Calculated properties

Formula & Method & Remark & Result & experimental value \\
\hline
C2/m Ni3Sn4(20-1) contact on P63/mmc scandium oxysulfide (0001) & r2SCAN+rVV10 with HSE06 band edges & this method failed a lab check: a barrier's change between two metals on one substrate & barrier height ΦBn 1.03 eV; barrier height ΦBp 2.22 eV & - \\
C2/m tantalum diarsenide (20-1) contact on P-3m1 hafnium disulfide (0001) & r2SCAN+rVV10 with HSE06 band edges & this method failed a lab check: a barrier's change between two metals on one substrate & barrier height ΦBn 0.377 eV; barrier height ΦBp 1.47 eV & - \\
Fd-3m YPt2(110) contact on R-3m calcium cyanamide (01-12) & r2SCAN+rVV10 with HSE06 band edges & this method failed a lab check: a barrier's change between two metals on one substrate & barrier height ΦBn 2.25 eV; barrier height ΦBp 2.60 eV & - \\
Pm-3m CuAu3(100) contact on R3m indium monoselenide (0001) & r2SCAN+rVV10 with HSE06 band edges & this method failed a lab check: a barrier's change between two metals on one substrate & barrier height ΦBn -0.104 eV; barrier height ΦBp 1.23 eV & - \\
gallium oxide (01−12) (corundum structure)/gold(111) interface & r2SCAN+rVV10 with HSE06 band edges & - & barrier height ΦBn 1.70 eV & Au on Ga2O3 (β): Schottky barrier for electrons 1.98 eV (C-V) \\
P42/mnm molybdenum dioxide (101) contact on Imma nickel ferrite (011) [spinel (111)] & r2SCAN+rVV10 with HSE06 band edges & this method failed a lab check: a barrier's change between two metals on one substrate & barrier height ΦBn 0.816 eV; barrier height ΦBp 1.70 eV & - \\
P-3m1 ZrTe2(0001) on Fm-3m Cs2ZrCl6(110) & r2SCAN+rVV10 with HSE06 band edges & this method failed a lab check: a barrier's change between two metals on one substrate & barrier height ΦBn 1.74 eV; barrier height ΦBp 3.18 eV & - \\
Pm-3n tungsten(110) contact on P2/c Lu2WO6(001) & r2SCAN+rVV10 with HSE06 band edges & this method failed a lab check: a barrier's change between two metals on one substrate & barrier height ΦBn 1.08 eV; barrier height ΦBp 3.66 eV & - \\